Calculated properties

| compound | space group | case | theory | magnetic moment per atom [Bohr magnetons per atom] |
|---|---|---|---|---|
| MnSn2 | I4/mcm | - | optB88-vdW | 0.8 |
| Mn2Co3Ni5 | P4/mmm | with the lattice vectors of Mn2Pt3Ni5 | PBEsol | 1.6 |
| La2Mn2Al2C | C2/m | FM state | r2SCAN | 0.5 |
| V2Cu3Ni3 | Pmmm | - | PBEsol+SOC | 0.6 |
| SrVI4 | P2/m | - | DSH | 0.5 |
| Ba6Re2N6O | R-3 | - | LDA | 0.0 |
| MoIn2SbO8 | Cmmm | - | PBEsol+SOC | 0.1 |
| V2RuNi2Si4 | P3m1 | - | PBEsol | 0.1 |
| Fe3CoMnNi | P4mm | (001) biaxial strain, ε∥ = +1.6%, ε⊥ = 0 | rMS-RPBEl | 1.9 |
| KMnCl3 | Pm-3m | at 1 GPa | PBEsol | 0.0 |
| Ru3Cu2Co2 | C2/m | with the lattice vectors of Ru3Rh2Co2 | PBEsol | 0.4 |
| CoPt2Pd2 | I4/mmm | at 5 GPa | v2-sregTM | 0.6 |